{"formula": "I2O5", "sg": "P2_1/c", "xc": "diffusion Monte Carlo on cohesion (with LDA's fixed nodes, against r²SCAN+rVV10)", "cohesive energy correction ΔE_coh from diffusion quantum Monte Carlo [eV per atom]": -0.34}
{"formula": "α-BeI2", "sg": "Ibam", "xc": "diffusion Monte Carlo on cohesion (with LDA's fixed nodes, against r²SCAN+rVV10)", "cohesive energy correction ΔE_coh from diffusion quantum Monte Carlo [eV per atom]": -0.18}
{"formula": "MgBe2N2", "sg": "P-3m1", "xc": "diffusion Monte Carlo on cohesion (with LDA's fixed nodes, against r²SCAN+rVV10)", "cohesive energy correction ΔE_coh from diffusion quantum Monte Carlo [eV per atom]": -0.31}
{"formula": "BPS4", "sg": "I222", "xc": "diffusion Monte Carlo on cohesion (with LDA's fixed nodes, against r²SCAN+rVV10)", "cohesive energy correction ΔE_coh from diffusion quantum Monte Carlo [eV per atom]": -0.19}
{"formula": "ICl3", "sg": "P-1", "xc": "diffusion Monte Carlo on cohesion (with LDA's fixed nodes, against r²SCAN+rVV10)", "cohesive energy correction ΔE_coh from diffusion quantum Monte Carlo [eV per atom]": -0.26}
{"formula": "SrI2", "sg": "Pnma", "xc": "diffusion Monte Carlo on cohesion (with LDA's fixed nodes, against r²SCAN+rVV10)", "cohesive energy correction ΔE_coh from diffusion quantum Monte Carlo [eV per atom]": -0.07}
{"formula": "BeB7", "sg": "Cm", "xc": "diffusion Monte Carlo on cohesion (with LDA's fixed nodes, against r²SCAN+rVV10)", "cohesive energy correction ΔE_coh from diffusion quantum Monte Carlo [eV per atom]": -0.34}
{"formula": "paraelectric SbSI", "xc": "diffusion Monte Carlo on cohesion (with LDA's fixed nodes, against r²SCAN+rVV10)", "cohesive energy correction ΔE_coh from diffusion quantum Monte Carlo [eV per atom]": -0.21}
{"formula": "ScHSe", "sg": "P-6m2", "xc": "diffusion Monte Carlo on cohesion (with LDA's fixed nodes, against r²SCAN)", "cohesive energy correction ΔE_coh from diffusion quantum Monte Carlo [eV per atom]": -0.08}
{"formula": "LaO2H", "sg": "I4/mcm", "xc": "diffusion Monte Carlo on cohesion (with LDA's fixed nodes, against r²SCAN+rVV10)", "cohesive energy correction ΔE_coh from diffusion quantum Monte Carlo [eV per atom]": -0.04}
{"formula": "Sb2Te2O11", "sg": "C2/c", "xc": "diffusion Monte Carlo on cohesion (with LDA's fixed nodes, against r²SCAN)", "cohesive energy correction ΔE_coh from diffusion quantum Monte Carlo [eV per atom]": -0.21}
{"formula": "CaC2", "sg": "I4/mmm", "xc": "diffusion Monte Carlo on cohesion (with LDA's fixed nodes, against r²SCAN)", "cohesive energy correction ΔE_coh from diffusion quantum Monte Carlo [eV per atom]": -0.05}
{"formula": "IBr", "sg": "Cmcm", "xc": "diffusion Monte Carlo on cohesion (with LDA's fixed nodes, against r²SCAN+rVV10)", "cohesive energy correction ΔE_coh from diffusion quantum Monte Carlo [eV per atom]": -0.19}
{"formula": "Be3As2", "sg": "P4_2/nmc", "xc": "diffusion Monte Carlo on cohesion (with LDA's fixed nodes, against r²SCAN+rVV10)", "cohesive energy correction ΔE_coh from diffusion quantum Monte Carlo [eV per atom]": -0.42}
{"formula": "Ca4SbPO", "sg": "I4mm", "xc": "diffusion Monte Carlo on cohesion (with LDA's fixed nodes, against r²SCAN)", "cohesive energy correction ΔE_coh from diffusion quantum Monte Carlo [eV per atom]": -0.19}
{"formula": "Sr2OI2", "sg": "Ibam", "xc": "diffusion Monte Carlo on cohesion (with LDA's fixed nodes, against r²SCAN)", "cohesive energy correction ΔE_coh from diffusion quantum Monte Carlo [eV per atom]": 0.01}
{"formula": "ClO2F", "sg": "Cm", "xc": "diffusion Monte Carlo on cohesion (with LDA's fixed nodes, against r²SCAN+rVV10)", "cohesive energy correction ΔE_coh from diffusion quantum Monte Carlo [eV per atom]": -0.37}
{"formula": "monoclinic ZrO2", "sg": "P21/c", "xc": "diffusion Monte Carlo on cohesion (with LDA's fixed nodes, against r²SCAN+rVV10)", "cohesive energy correction ΔE_coh from diffusion quantum Monte Carlo [eV per atom]": 0.02}
{"formula": "cristobalite-type BPO4", "xc": "diffusion Monte Carlo on cohesion (with LDA's fixed nodes, against r²SCAN)", "cohesive energy correction ΔE_coh from diffusion quantum Monte Carlo [eV per atom]": -0.03}
{"formula": "BaSrBe4As4", "sg": "Cmmm", "xc": "diffusion Monte Carlo on cohesion (with LDA's fixed nodes, against r²SCAN)", "cohesive energy correction ΔE_coh from diffusion quantum Monte Carlo [eV per atom]": -0.24}
{"formula": "antiperovskite Mg3AsN", "sg": "Pm-3m", "xc": "diffusion Monte Carlo on cohesion (with LDA's fixed nodes, against r²SCAN)", "cohesive energy correction ΔE_coh from diffusion quantum Monte Carlo [eV per atom]": -0.14}
{"formula": "rhombohedral Al4C3", "xc": "diffusion Monte Carlo on cohesion (with LDA's fixed nodes, against r²SCAN+rVV10)", "cohesive energy correction ΔE_coh from diffusion quantum Monte Carlo [eV per atom]": -0.14}
{"formula": "AsSeBr", "sg": "P3m1", "xc": "diffusion Monte Carlo on cohesion (with LDA's fixed nodes, against r²SCAN+rVV10)", "cohesive energy correction ΔE_coh from diffusion quantum Monte Carlo [eV per atom]": -0.20}
{"formula": "ScAlO3 perovskite", "sg": "Pnma", "xc": "diffusion Monte Carlo on cohesion (with LDA's fixed nodes, against r²SCAN)", "cohesive energy correction ΔE_coh from diffusion quantum Monte Carlo [eV per atom]": -0.06}